DFT results

## monoclinic zirconium(IV) oxide, calcium–carbon complex (Ca_Zr–C_O), charge -1, spin 1/2, on the O site with 3 Zr at a mean 2.09 Å, about C1 symmetry, nucleus: O with 4 Zr at 2.12 to 2.27 Å, 2.7 Å from the atom with the most spin
DD-PBE0 on HSE06 geometries results
¹⁷O Fermi contact term: -6.20 MHz
¹⁷O anisotropic HFCC A_aniso (A∥ = A_iso + 2A_aniso): -2.02 MHz
electric quadrupole interaction constant eQV_zz/h of O-17: -0.83 MHz
spin density integrated over the atom's Voronoi cell: 0.014 electrons